Tl2CuNiF6 [P4/mmm], Zn_{Tl} center, 1 out of 6 / HSE03 (remark: not the ground state) / density of states within about 0.4 eV of the Fermi level 0.068 states/eV per atom / spin polarisation near the Fermi level -100 % / net spin moment of the cell 8 μB / largest spin moment on one atom 1.806 μB
Ga2Al6N7P [P3m1], Al_{Ga}^× center (next to 4 N), 48-atom simulation cell / HSE / density of states within about 0.4 eV of the Fermi level 0.045 states/eV per atom
Cu3InO6 [Cmmm], Cd_{Cu} center (4-fold site), 1 out of 9 / HSE / density of states within about 0.4 eV of the Fermi level 0.010 states/eV per atom / net spin moment of the cell 11 μB / largest spin moment on one atom 1.075 μB
Ba2ZnAl7 [P-4m2], Y_{Ba} center, 1 out of 8 / r²SCAN / density of states within about 0.4 eV of the Fermi level 0.258 states/eV per atom
Ag2Cu7 [R-3], Au_{Cu} center (next to 6 Ag and 6 Cu), 1 out of 28 / HSE / density of states within about 0.4 eV of the Fermi level 0.230 states/eV per atom
Sc4VRu5 [P4/mmm] / r²SCAN / density of states within about 0.4 eV of the Fermi level 0.619 states/eV per atom
Zr3Pt2AuAl3 [P31m], Ni_{Pt} center, 1 out of 6 / r²SCAN / density of states within about 0.4 eV of the Fermi level 0.493 states/eV per atom
Zr3Ti2Ir3 [P63/mcm], Fe_{Ir} center, 8.33% Fe doping / r²SCAN+SOC / density of states within about 0.4 eV of the Fermi level 0.921 states/eV per atom
YGa3 [R-3m] / GGA-PBEsol / density of states within about 0.4 eV of the Fermi level 0.348 states/eV per atom
Ir3RhAl4 [I4/mmm] / AM05 / density of states within about 0.4 eV of the Fermi level 0.329 states/eV per atom
V3Al [Cmmm], v_{V}^× center (next to 14 V), 36-atom simulation cell / HISS / density of states within about 0.4 eV of the Fermi level 0.658 states/eV per atom
HfTiIr4Ga2 [Cmmm] / r²SCAN / density of states within about 0.4 eV of the Fermi level 0.236 states/eV per atom / shear modulus (Hill average) 108.6 GPa / Young's modulus (Hill average) 283.8 GPa / energy of mixing from TiIr2Ga and HfIr2Ga in the I4/mmm structure 8.727 meV/atom / Poisson's ratio (Hill average) 0.306 / longitudinal speed of sound in a polycrystal 4.967 km/s
Nb2MoRu4Ag [P4/mmm], Ru_{Ag}^× center, 32-atom simulation cell / GAM / density of states within about 0.4 eV of the Fermi level 0.943 states/eV per atom
Rh3PtAl4 [P4/mmm], Pt_{Al}^× center (next to 8 Rh), 32-atom simulation cell / rev-vdW-DF2 / density of states within about 0.4 eV of the Fermi level 0.399 states/eV per atom
InGa6P2N2Sb3 [Cm] / GGA-PBEsol / density of states within about 0.4 eV of the Fermi level 0.161 states/eV per atom
Heusler MnCo2Si [Fm-3m], In substituting for Mn, 1 in 8 / r²SCAN+rVV10 / density of states within about 0.4 eV of the Fermi level 0.322 states/eV per atom / net spin moment of the cell 36.01 μB / largest spin moment on one atom 3.199 μB
ZrTa2Pt2Se10 [P3m1], Bi_{Pt} center (site 2 of 2), 1 out of 6 / SOGGA11 / density of states within about 0.4 eV of the Fermi level 0.336 states/eV per atom
ScPdNi4 [F-43m], neutral Sc vacancy, 24-atom cell / r²SCAN / density of states within about 0.4 eV of the Fermi level 1.351 states/eV per atom
La8SnBi4Te3 [R-3m], Sb_{Bi} center (site 1 of 2), 1 out of 8 / HSE / density of states within about 0.4 eV of the Fermi level 0.266 states/eV per atom
Si2GeSn [Pmm2] / r²SCAN / density of states within about 0.4 eV of the Fermi level 0.077 states/eV per atom
Co21B6Sn2 [Fm-3m], Mn substituting for Co (12-fold site), 1 in 21 / r²SCAN / density of states within about 0.4 eV of the Fermi level 0.865 states/eV per atom / spin polarisation near the Fermi level -51.01 % / net spin moment of the cell 28.42 μB / largest spin moment on one atom 3.611 μB
Ta3Si2 [P4/mbm], Sn_{Si} center, 1 out of 12 / HISS / density of states within about 0.4 eV of the Fermi level 0.379 states/eV per atom
MgLa12In3 [P4/mmm] / HISS / density of states within about 0.4 eV of the Fermi level 1.049 states/eV per atom
Rh2NiInB [P4/mmm], V_{In}^× center, 30-atom simulation cell / optB88-vdW / density of states within about 0.4 eV of the Fermi level 0.740 states/eV per atom